Computed values

Calculations on As4Ca3Ni2 (C2/m) with r²SCAN yield a V/N of 20 Å³ per atom.
With r²SCAN+rVV10, we obtain for CeI6Pd (P-31m) a V/N of 39 Å³ per atom.
Calculations on CoIr (Pnma) with r²SCAN yield a V/N of 13 Å³ per atom.
Calculations on Co2InIr2Ti2Zn (P-4m2) with r²SCAN yield a V/N of 14 Å³ per atom.